TaCp(CO)2 adsorbed on Al-terminated Al3Ta(110) was studied in optB88-vdW//rev-vdW-DF2 (remark: the same calculation in rev-vdW-DF2 missed its lab check; some starts fell apart, so it may be short-lived), where its formation energy (against Ta(s), CH4(g), H2O(g) and H2(g)) equals 7.02 eV.
Within DD-PBE0, amorphous indium zinc oxide (In:Zn = 1:1 in atomic ratio) with interstitial oxygen (at a site where it rests at charge 0 as a peroxide ion, with O bonded to Zn at 2.04 Å, In at 2.19 Å, In at 2.21 Å, and O bonded to Zn at 2.16 Å, In at 2.23 Å, Fermi level at the conduction band minimum, against ½O2) (remark: a learned potential made the glass; not checked against measurements, and a related check on crystals missed; one site in one model) is found to have a formation energy (charge 0) of 0.87 eV and a formation energy (charge -2) of -0.90 eV.
CHOH adsorbed on Si-terminated NiSi2(111) was studied in optB88-vdW//rev-vdW-DF2 (remark: the same calculation in rev-vdW-DF2 missed its lab check), where its formation energy (against CH4(g), H2O(g) and H2(g)) equals 1.89 eV.
interstitial Cl in amorphous In2O3 (at a site where it rests at charge -1 as a chloride ion, with Cl bonded to In at 2.46 Å, In at 2.83 Å, Fermi level at the conduction band minimum, against ½Cl2) was studied in HISS (remark: a learned potential made the glass; not checked against measurements; one site in one model; includes a lasting rearrangement of the glass), where its formation energy (charge -1) equals -1.63 eV.